First-principles data

compound	system	functional	remark	stacking energy ΔE referenced to AbbA BcA [meV per unit cell]	distance from the top atomic plane of the lower layer to the bottom atomic plane of the upper layer [Å]
bilayer of HfSSe (Se-Hf-S from the bottom) on GaSe midway between AbbA BcA and AbbA CaB stacking	sites lettered from the bottom, anions in capitals, strained to a common lattice	optB86b-vdW	not checked against measurements; sensitive to the choice of valence shells	19.36	3.263